Compound, Symmetry, Functional, Result
tetragonal Na2UTaO6, P4mm, r²SCAN+U, average Bader charge of Na 0.90 e; average Bader charge of U 2.86 e; average Bader charge of Ta 2.99 e; average Bader charge of O -1.28 e
tetragonal Ba2Sr2In2N, I41/amd, r2SCAN meta-GGA, average Bader charge of Ba 1.07 e; average Bader charge of Sr 1.32 e; average Bader charge of In -1.40 e; average Bader charge of N -1.96 e
tetragonal Co3RuAl4, P4/mmm, r2SCAN meta-GGA, average Bader charge of Co -1.90 e; average Bader charge of Ru -2.32 e; average Bader charge of Al 2.01 e
SbO2H5Cl6, C2/c, r²SCAN+rVV10, average Bader charge of Sb 2.36 e; average Bader charge of O -1.20 e; average Bader charge of H 0.64 e; average Bader charge of Cl -0.53 e
cubic Na2NiH6, Fm-3m, r2SCAN meta-GGA, average Bader charge of Na 0.86 e; average Bader charge of Ni 0.32 e; average Bader charge of H -0.34 e
trigonal PbPtPuO6, P-31c, r2SCAN meta-GGA, average Bader charge of Pb 1.57 e; average Bader charge of Pt 1.62 e; average Bader charge of Pu 2.59 e; average Bader charge of O -0.96 e
trigonal SrCaCoF6, P-31c, r²SCAN+U, average Bader charge of Sr 1.74 e; average Bader charge of Ca 1.67 e; average Bader charge of Co 1.54 e; average Bader charge of F -0.83 e
orthorhombic Mg2(BO3)F, Pnma, r2SCAN meta-GGA, average Bader charge of Mg 1.78 e; average Bader charge of B 2.42 e; average Bader charge of O -1.68 e; average Bader charge of F -0.92 e